tungsten carbide (P-6m2, no. 187), interstitial Ti diffusion | DFT (r2SCAN) | Bader charge of Ti (at the transition state) 0.91 e | magnetic moment of Ti (at the transition state) 0 μB | relaxation volume (at the transition state) 16.1 Å³ | shortest Ti-C distance (at the transition state) 2.15 Å | shortest Ti-W distance (at the transition state) 2.18 Å
an extra Ti atom in amorphous SiO2, charge +1, mean over cells' lowest sites | DFT (r2SCAN) (remark: a learned potential made the glass) | Bader charge of Ti 1.93 e | net spin moment 1 μB
rutile TiO2 (P42/mnm), Ni on Ti's site, charge 0, atom: Ti with 6 O at 1.93 to 2.00 Å, 3.5 Å from the defect | DFT (r2SCAN) (remark: metastable, as the same atoms form a lower defect; the ground state's spin is unsure) | Bader charge of Ti (ground state) 2.34 e | change in the Bader charge of Ti (from the perfect crystal) -0.01 e
lone titanium (Ti) atom on free-standing pristine monolayer 1H-WSe<sub>2</sub>, lattice stretched 2% in both in-plane directions, where it lands | r2SCAN+rVV10 | Bader charge of Ti 0.97 e | Hirshfeld moment of Ti 2.40 μB | net spin moment 4 μB | shortest Ti-Se distance 2.51 Å | shortest Ti-W distance 3.16 Å
excess Ti atom in non-crystalline Ni<sub>55</sub>W<sub>45</sub>, relaxed from the largest voids, mean over sites | DFT (r2SCAN) (remark: a learned potential made the glass) | Bader charge of Ti (at the easiest hop's saddle) 1.25 e | Bader volume of Ti (at the easiest hop's saddle) 9.4 Å³ | magnetic moment of Ti (at the easiest hop's saddle) 0 μB | distance from Ti to its nearest atom (at the easiest hop's saddle) 2.23 Å
iridium monosilicide (Pnma, no. 62), Ti replacing Ir (Ti<sub>Ir</sub>) | DFT (r2SCAN) | Bader charge of Ti 1.47 e | magnetic moment of Ti 0 μB | relaxation volume 2.8 Å³ | shortest Ti-Si distance 2.55 Å | shortest Ti-Ir distance 2.72 Å
m-phase HfO<sub>2</sub>(001) contacted on both sides by Ti<sub>3</sub>AlC(001), Ti atom (bonded to 1 C at 2.08 Å, 4 Al at 2.77 to 2.92 Å and 4 Ti at 2.88 to 2.98 Å; 3.3 Å from the defect's centre; 4.1 Å into the electrode from the electrode's outer plane) at Cl on C's site (0.8 Å into the electrode from the electrode's outer plane) in a stack | DFT (r2SCAN) (remark: one small model of the interface; includes a wider rearrangement of the stack; the stack's own moments are left out) | Bader charge of Ti (ground state) 0.92 e
zirconium carbide (Fm-3m, no. 225), vacancy-mediated Ti diffusion, on Zr's site, paired with a vacancy of Zr | DFT (r2SCAN) | Bader charge of Ti (at the transition state) 1.81 e | magnetic moment of Ti (at the transition state) 0 μB | relaxation volume (at the transition state) 1.1 Å³ | shortest Ti-C distance (at the transition state) 2.22 Å
clean monoclinic ZrO<sub>2</sub>(-111) slab, Ti atom (in C9H21O3Ti; bonded to 3 O, and to 2 O of the surface) of reacted Ti(OiPr)4 (split into C9H21O3Ti (on O and Zr) and C3H7O (on Zr)), coverage 0.56 per nm² | r2SCAN on r2SCAN+rVV10 geometries (remark: other products may be lower) | Bader charge of Ti (ground state) 2.24 e
bare TiN(100), surface Ti atom (bonded to 5 N, and to P of the adsorbate; 0.1 Å below the adsorbate-free surface's top heavy atom) beside reacted PCl3 (split into Cl2P (on Ti) and Cl (on Ti)), coverage 0.86 per nm² | r2SCAN on r2SCAN+rVV10 geometries (remark: other products may be lower) | Bader charge of Ti (ground state) 1.82 e | Bader charge of Ti (with the core hole, counting its charge) 1.45 e
titanium diboride (P6/mmm, no. 191), AlB2-type structure | DFT (r2SCAN) | Bader charge of Ti (on the site beside 12 B) 1.51 e | Bader charge of B (on the site beside 3 B) -0.75 e
adsorbate-free Ti(0001), surface Ti atom (bonded to 2 H and 9 Ti, and to C of the adsorbate; level with the adsorbate-free surface's top heavy atom) beside reacted SiMe2(NMe2)2 (split into C4H10NSi (on Ti), 2 × H (on Ti) and C2H6N (on Ti)), coverage 0.84 per nm² | r2SCAN on r2SCAN+rVV10 geometries (remark: other products may be lower) | Bader charge of Ti (ground state) 0.61 e | Bader charge of Ti (with the core hole, counting its charge) -0.19 e
zinc-blende ZnS(110) with one H<sub>2</sub>S per top-layer Zn, one third dissociated to SH + H, Ti atom (in Cl3Ti; bonded to 3 Cl, and to S of the surface) of the adsorbed product of the step S-H* + TiCl4 → S-TiCl3* + HCl, coverage 0.82 per nm² | r2SCAN on r2SCAN+rVV10 geometries (remark: the surface is metastable, as it has a lower form; the product may have lower forms) | Bader charge of Ti (ground state) 1.90 e
bare C54-TiSi2(001), Ti atom (bonded to 4 N, and to 2 Si of the surface) of intact adsorbed Ti(NMe2)4, coverage 0.64 per nm² | r2SCAN on r2SCAN+rVV10 geometries (remark: the thin slab distorts; the surface is metastable, as it has a lower form; partly dissociated, with a bond stretched by over 18%) | Bader charge of Ti (ground state) 1.85 e | Bader charge of Ti (with the core hole, counting its charge) 1.48 e | adsorbate's gain of Bader electrons with the core hole (which overstates the charge transfer) 1.14
additional Ti atom in carbon-doped oxide (SiCOH) with one methyl per Si atom, charge 0, mean over cells | DFT (r2SCAN) (remark: the glass is a bond-switching model) | Bader charge of Ti (at the start of migration) 1.87 e | net spin moment (at the start of migration) 0.7 μB | distance from Ti to its nearest atom (at the start of migration) 1.79 Å | strain energy of the glass (at the start of migration) 11.75 eV
beta-silicon nitride, Ti replacing Si next to a N-site vacancy (Ti<sub>Si</sub>–V<sub>N</sub>), charge +3, on the N site with 3 Si at 1.73 Å, atom: Ti with 4 N at 1.85 to 2.27 Å, part of the defect | DFT (r2SCAN) | Bader charge of Ti (ground state) 2.01 e